tetragonal MoGeSi (space group No. 129); HISS; theoretical E_gap: 0.0 eV
trigonal Nb₂Ru(101̄0) (space group No. 164), 7.8-Å-thick slab; HSE06; theoretical E_gap: 0.0 eV
trigonal Sr₂MgS₃(101̄0) (space group No. 164), 10.5-Å-thick slab; HSE06; theoretical E_gap: 2.4 eV
Mg4MnSTe4 (space group I-4), (100) surface, 9.8 Å film; PBEsol; theoretical E_gap: 0.9 eV